We ran DFT (PBEsol) on Pt_6 on clean rutile TiO2(110) (lowest-energy isomer identified, without surface reaction) (remark: the same calculation in r2SCAN+rVV10 missed its lab check; depends on the slab's thickness) and found that its binding energy per atom against isolated adatoms (positive if bound) is 1.90 eV, its energy to detach one atom as an isolated adatom is 2.32 eV, its energy per atom relative to the bulk metal is 1.81 eV, its energy to split into adsorbed clusters of 4 and 2 atoms is 3.05 eV and its energy to split into adsorbed clusters of 3 and 3 atoms is 2.70 eV. We ran LAK on r2SCAN geometries on a Ga atom (bonded to 5 O; 2.59 Å from the defect) at interstitial H (charge +1; as a hydroxyl; nearest metals Ga at 2.5 Å, In at 2.6 Å, Ga at 2.6 Å, In at 2.6 Å and Ga at 2.7 Å) in amorphous In-Ga-O with In:Ga = 1:5 (remark: such values missed their lab check; a learned potential made the glass) and found that its quadrupole coupling C_Q of ⁷¹Ga is 9.3 MHz. We ran r2SCAN on r2SCAN+rVV10 geometries on a surface Si atom (bonded to 3 Si, and to Cl of the adsorbate; 0.3 Å below the adsorbate-free surface's top heavy atom; one of 3 alike) beside reacted MoCl5 (split into Cl3Mo (on Si) and 2 × Cl (on Si)) on adsorbate-free Si(100) with buckled Si-Si dimers in a p(2×2) arrangement (surface concentration Γ = 0.85 nm⁻²) (remark: other products may be lower) and found that its Bader charge of Si (ground state) is 0.70 e, its Bader charge of Si (with the core hole, counting its charge) is -0.48 e and its range of the initial-state Si 2p3/2 shifts over the like atoms (highest less lowest) is 0.22 eV. When the etch step CHF3(g) → CHF2 (on 1 P) + F (on 1 Ga) (CHF3 breaking its C-F bond) on pristine GaP(110) surface (1.25 nm² surface cell) is calculated with r2SCAN+rVV10 (remark: not checked against measurements), the activation barrier (from the adsorbed state) is 1.19 eV, the transition-state energy (relative to the separated reactants) is 0.86 eV, the reverse barrier is 1.86 eV and the overall barrier (largest rise from any state to a later one) is 1.19 eV. When the reaction Ta-O-H* + SiCl4 → Ta-O-SiCl3* + HCl (next cycle's ligand exchange; following O-H* + TaCl5 → O-TaCl4* + HCl and then O-TaCl4* + H2O → O-TaCl3(OH)* + HCl and then O-TaCl3(OH)* + H2O → O-TaCl2(OH)2* + HCl and then O-TaCl2(OH)2* + H2O → O-TaCl(OH)3* + HCl and then O-TaCl(OH)3* + H2O → O-Ta(OH)4* + HCl; the grafted Ta is bonded to one O and one OH of the surface) on α-cristobalite SiO2(101) with 4.9 single silanols per nm² (1.63 nm² cell) is calculated with rev-vdW-DF2//r2SCAN+rVV10 (remark: not checked against measurements), the adsorption energy before reaction (negative if bound) is -0.50 eV, the reaction energy (from the separated reactants to the separated products) is -0.35 eV, the reaction energy (from the separated reactants to the separated products, at the best site found) is -0.62 eV, the reaction energy (from the separated reactants to the adsorbed products, before desorption) is -0.66 eV and the desorption energy of the gaseous product is 0.31 eV. When B on the C site adjacent to Ge on the Si site (B_C–Ge_Si) in 4H-SiC in P63mc, #186 (4H polytype, charge +1, spin 1, on the hexagonal site of Si and the quasi-cubic site of C, about C1 symmetry, nucleus: Si with 3 C at 1.88 to 1.89 Å and 1 B at 1.93 Å, 1.93 Å from the atom with the most spin) is calculated with r2SCAN on HSE06 geometries (remark: the ground state is unsure; the isotropic part lacks core polarization), the isotropic ²⁹Si hyperfine coupling a is 16.8 MHz and the axial ²⁹Si hyperfine coupling b (A∥ = a + 2b) is 0.49 MHz. When N(CH3)2* on O-precovered Mo(321), 13.2 O nm⁻² (surface cell area 1.67 nm²) is calculated with rev-vdW-DF2 (remark: the layer has a lower arrangement that the search missed), the shortest bond from adsorbate N to surface Mo is 2.12 Å, the longest C-H bond length within the adsorbate is 1.10 Å and the C-N bond length within the adsorbate is 1.49 Å. When an O atom (neighbours Ga at 1.82 Å (which has 4 O), In at 2.12 Å (5 O), In at 2.14 Å (3 O); 3.41 Å from the defect) at an O vacancy holding one H (charge 0; as H on metal; the missing O was bonded to 2 In and 1 Ga; nearest metals Ga at 1.8 Å, In at 2.3 Å, Zn at 2.9 Å, In at 3.0 Å and Ga at 3.1 Å) in amorphous InGaZnO4 with a low mass density of 4.75 g cm⁻³ is calculated with r2SCAN meta-GGA (remark: a learned potential made the glass; this form is never the stable one in HSE06), the net s spin on the atom (in its PAW sphere) is 0.010 electrons and the net p spin on the atom (in its PAW sphere) is 0.053 electrons. We ran r2SCAN on HSE06 geometries on Co on the Al site (Co_Al) in sapphire (Al2O3) (charge -2, spin 1, about C3 symmetry, nucleus: Co with 6 O at 2.04 to 2.18 Å, part of the defect and with the most spin) and found that its net spin on the atom (in its Voronoi cell) is 1.861 electrons. When the reaction Se-Se + HBr → Se-Br + H-Se of one molecule with one Se-Se bond in amorphous-phase GeSe2 (at one 2.36 Å bond picked as typical, with the attacked Se bonded to 1 Ge and 1 Se, and the leaving Se to 1 Se and 1 Ge at an angle of 101° to the bond) is calculated with r2SCAN+rVV10 (remark: barely checked against measurements; a learned potential made the glass; other bonds change too; probably about 0.2 eV too low, to judge by coupled cluster on molecules), the transition-state energy (relative to the free gas and the empty glass) is 1.04 eV and the activation barrier (from the molecule's lowest state beside the bond) is 1.29 eV. When the reaction CH3OH* → CH3O* + H* on Ru(0001) precovered with 1.3 dmbd per nm² (1.59 nm² cell, dmbd: 2,3-dimethylbutadiene) is calculated with harmonic transition-state theory on RPBE//rev-vdW-DF2, the log10 of the forward rate constant in s⁻¹ (200 °C) is 6.8, the log10 of the forward rate constant in s⁻¹ (300 °C) is 7.9, the log10 of the forward rate constant in s⁻¹ (400 °C) is 8.6 and the log10 of the backward rate constant in s⁻¹ (300 °C, per site at unit coverages) is 3.0. We ran HSE06 on r2SCAN geometries on an O atom (bonded to 1 In and 3 Zn at 1.96 to 2.16 Å) in amorphous In-Zn-O with In:Zn = 1:5 (non-defective cell, melt-quench realization 4) (remark: such values missed their lab check; a learned potential made the glass) and found that its quadrupole coupling C_Q of ¹⁷O is -3.38 MHz. We ran r2SCAN ΔSCF on r2SCAN+rVV10 geometries on a surface Si atom (bonded to 3 N, and to N of the adsorbate; 0.2 Å below the adsorbate-free surface's top heavy atom; one of 2 alike) beside reacted SiMe2(NMe2)2 (split into C6H17N2Si (on N and Si) and H (on N)) on bare β-Si3N4(0001) (coverage 0.67 per nm²) (remark: its lab check passed, but had no case like this; the surface is metastable, as it has a lower form; other products may be lower) and found that its core-level Si 2p3/2 binding energy (from the vacuum level of the adsorbate-free surface, calibrated to one measured line) is 107.52 eV, its core-level Si 2p3/2 binding-energy shift (relative to the substrate's own line) is 0.71 eV, its initial-state part of the Si 2p3/2 shift (relative to the substrate's own line) is 0.74 eV and its final-state (screening) part of the Si 2p3/2 shift (relative to the substrate's own line) is -0.03 eV. We ran HSE06 on r2SCAN geometries on an H atom (of a hydroxyl; nearest O at 0.993 and 1.68 Å; its O has Zn at 2.06 Å (which has 4 O), In at 2.17 Å (6 O), In at 2.36 Å (4 O)) at interstitial H (charge -1; as a hydroxyl; nearest metals In at 2.6 Å, Zn at 2.6 Å, Zn at 2.6 Å, In at 2.7 Å and In at 2.8 Å) in amorphous indium gallium zinc oxide with an atomic ratio of In:Ga:Zn = 2:1:2 (remark: such values missed their lab check, which had only other elements; a learned potential made the glass; it may ionize in a larger cell; metals trap two of the electrons, and in HSE06 such forms are almost never as stable as charge +1) and found that its quadrupole coupling C_Q of ²H is 0.210 MHz and its field-gradient asymmetry η is 0.02. When the Zn interstitial (Zn_i) in cubic BN (charge state q = 0) is calculated with HSE06 hybrid DFT (remark: from a small supercell, whose images affect the defect strongly), the distance from Zn to N (the 4th nearest N) is 1.83 Å and the stretching force constant between Zn and N (the 4th nearest N) is 17.0 eV/Å². We ran rev-vdW-DF2 on atomic I adsorbed on Si-terminated C54-TiSi2(111) precovered with 10.3 CH3 per nm² (surface cell area 1.36 nm²) (remark: the surface itself rearranges; the layer rearranges into a higher form than its reference, and a lower one may exist; the layer has a lower arrangement that the search missed; may include a further rebuilding of the surface) and found that its net Bader charge on the adsorbate is -0.47 e, its work function change on adsorption is 0.55 eV and its highest harmonic wavenumber of the adsorbate is 79 cm-1. When Mn substituting for Ti at the coincidence interface of C54 TiSi2(001) with Ti-terminated TiN(111) (substituting on the most compressed Ti site, one solute atom per 1.38 nm², matched at 7:19 surface cells, rotated by 4.2°, TiN strained by -3.1% and -3.6%, with a the shortest axis and c the longest) is calculated with r2SCAN meta-GGA (remark: not checked against measurements; an idealized interface, with no sites tried inside the TiN; the host has moments that may be an artifact; the interface was relaxed in a higher electronic state), the segregation energy from a substitutional site in bulk TiSi2 (negative if bound) is -0.30 eV. We ran harmonic transition-state theory on optB88-vdW//rev-vdW-DF2 on the reaction AlI* → Al* + I* on Al/Co-terminated CoAl(110) precovered with 5.5 P per nm² (0.91 nm² cell) (remark: the same calculation in rev-vdW-DF2 missed its lab check on clean surfaces' barriers; the program warned about an electronic state) and found that its log10 of the forward rate constant in s⁻¹ (200 °C) is -0.7, its log10 of the forward rate constant in s⁻¹ (300 °C) is 1.6 and its log10 of the forward rate constant in s⁻¹ (400 °C) is 3.2. We ran r2SCAN meta-GGA on an extra Mo atom in amorphous TiSi2O6 (charge 0, mean over cells' lowest sites) (remark: a learned potential made the glass; charge or spin leaves the guest in some cells; an electronic state is unsure) and found that its Bader charge of Mo is 1.53 e and its net spin moment is 0.0 μB. When gaseous ZrCl3 (name: zirconium trichloride) is calculated with binary-encounter-Bethe (BEB) theory on G0W0 levels//ωB97X-D3(BJ) (remark: not checked against measurements), the peak total electron-impact ionization cross section is 14.7 Å² and the electron energy at the peak of the ionization cross section is 68 eV. We ran r2SCAN+rVV10 on Ca/Hf co-substituted wurtzite AlN with cation-site fractions of 16.7% Ca and 16.7% Hf ((0001) film, biaxial strain ε = -1%, one Al32Ca8Hf8N48 quasirandom cell, lowest-lying unconstrained +P to −P path found, 48 f.u.) (remark: not checked against measurements) and found that its switching barrier is 42.3 meV per formula unit. When interstitial O in HfO2 in Pca21 (net spin 1 μB at charge -1 and 0 μB at charge -2) is calculated with HISS (remark: one charge is never the lowest (negative U)), the mass-weighted displacement ΔQ between the charge states (-1/-2) is 3.68 amu^½ Å and the largest displacement of an atom between the charge states (-1/-2) is 0.28 Å. We ran RPBE ΔSCF on r2SCAN+rVV10 geometries on a C atom (in C2H6N; bonded to 3 H and N; one of 2 alike) of reacted Sn(NMe2)4 (split into C6H18N3Sn (on Ni and Si) and C2H6N (on Si)) on clean NiSi(010) surface (indexed in Pnma with b as the shortest axis) (surface concentration Γ = 0.44 nm⁻²) (remark: its lab check passed, but had no case like this; the thin slab distorts; the surface is metastable, as it has a lower form; other products may be lower) and found that its core-level C 1s binding energy (from the Fermi level, calibrated to one measured line) is 285.33 eV. We ran HSE06 hybrid DFT on La on the Zr site adjacent to Ti on the Zr site (La_Zr–Ti_Zr) in monoclinic ZrO2 (most favourable atomic arrangement for each defect charge) (remark: the supercell may bias an open shell's anisotropy; not checked against measurements) and found that its slope of the formation energy with tensile biaxial strain in the (001) plane (charge -2, Fermi level at the valence band top) is -245 meV/% and its slope of the formation energy with tensile strain under uniaxial stress along [100] (charge -2, Fermi level at the valence band top) is -130 meV/%.